{"compound": "MgIn2Se4", "space_group": "I-4", "method": "r²SCAN", "shear modulus [GPa]": 16, "Young's modulus [GPa]": 41}
{"compound": "NiRh8", "space_group": "I4/mmm", "method": "r²SCAN", "shear modulus [GPa]": 146, "Young's modulus [GPa]": 372}
{"compound": "Fe7Ga3", "space_group": "C2/m", "method": "r²SCAN", "shear modulus [GPa]": 50, "Young's modulus [GPa]": 135}
{"compound": "KRhSb", "space_group": "P4/nmm", "method": "r²SCAN+rVV10", "shear modulus [GPa]": 15, "Young's modulus [GPa]": 35}
{"compound": "Na8Bi3Nb5O24", "space_group": "R3", "method": "r²SCAN", "shear modulus [GPa]": 38, "Young's modulus [GPa]": 97}
{"compound": "La2Pd2O5", "space_group": "P42/m", "method": "r²SCAN", "shear modulus [GPa]": 57, "Young's modulus [GPa]": 151}
{"compound": "Cs2Sc4O7", "space_group": "P21/c", "method": "r²SCAN+rVV10", "shear modulus [GPa]": 36, "Young's modulus [GPa]": 96}
{"compound": "YInS2", "space_group": "P63/mmc", "method": "r²SCAN+rVV10", "shear modulus [GPa]": 26, "Young's modulus [GPa]": 66}
{"compound": "Sc6ThHf7N14", "space_group": "R-3", "method": "r²SCAN", "shear modulus [GPa]": 165, "Young's modulus [GPa]": 402}
{"compound": "Hg2(S3)(SO4)", "space_group": "P-1", "method": "r²SCAN+rVV10", "shear modulus [GPa]": 12, "Young's modulus [GPa]": 31}
{"compound": "Fe2Sb", "space_group": "P-3m1", "method": "r²SCAN", "shear modulus [GPa]": 53, "Young's modulus [GPa]": 135}
{"compound": "KYThTiO6", "space_group": "P4/nmm", "method": "r²SCAN+rVV10", "shear modulus [GPa]": 60, "Young's modulus [GPa]": 157}
{"compound": "Sc2TiWN5H", "space_group": "P1", "method": "r²SCAN", "shear modulus [GPa]": 145, "Young's modulus [GPa]": 353}
{"compound": "MoFe6As4", "space_group": "I4mm", "method": "r²SCAN", "shear modulus [GPa]": 37, "Young's modulus [GPa]": 94}
{"compound": "Ca6MgGa5", "space_group": "Cmmm", "method": "r²SCAN", "shear modulus [GPa]": 23, "Young's modulus [GPa]": 57}
{"compound": "Cs5Mo4SbO16", "space_group": "P-1", "method": "r²SCAN", "shear modulus [GPa]": 10, "Young's modulus [GPa]": 26}
{"compound": "Mg2Hg8SeS9", "space_group": "P1", "method": "r²SCAN+rVV10", "shear modulus [GPa]": 11, "Young's modulus [GPa]": 29}
{"compound": "ZnTaNbO6", "space_group": "P21212", "method": "r²SCAN", "shear modulus [GPa]": 71, "Young's modulus [GPa]": 186}
{"compound": "D0a TaNi3", "method": "r²SCAN", "shear modulus [GPa]": 90, "Young's modulus [GPa]": 241}
{"compound": "Co3Sb", "space_group": "Cmcm", "method": "r²SCAN", "shear modulus [GPa]": 54, "Young's modulus [GPa]": 143}
{"compound": "YTiGe", "space_group": "P4/nmm", "method": "GGA-PBEsol", "shear modulus [GPa]": 49, "Young's modulus [GPa]": 126}
{"compound": "Cu7Al2O10", "space_group": "P-1", "method": "r²SCAN+U+rVV10", "shear modulus [GPa]": 41, "Young's modulus [GPa]": 110}
{"compound": "SmMgCu", "space_group": "P-62m", "method": "r²SCAN", "shear modulus [GPa]": 17, "Young's modulus [GPa]": 46}
{"compound": "Ba2Y2(CN2)5", "space_group": "C2/m", "method": "GGA-PBEsol", "shear modulus [GPa]": 22, "Young's modulus [GPa]": 58}